First-principles data

At the r²SCAN+rVV10 level, orthorhombic GaSeCl (space group Pnnm, no. 58) shows a rigidity modulus of 13 GPa and a tensile modulus of 34 GPa.

At the r²SCAN+rVV10 level, RhAl15Bi8As8 (space group C2) shows a rigidity modulus of 31 GPa and a tensile modulus of 79 GPa.

According to r²SCAN+rVV10, Al2Te2Se (space group Cc) has a rigidity modulus of 20 GPa and a tensile modulus of 48 GPa.

According to r²SCAN+rVV10, Hg2BeTe3 (space group Cc) has a rigidity modulus of 20 GPa and a tensile modulus of 52 GPa.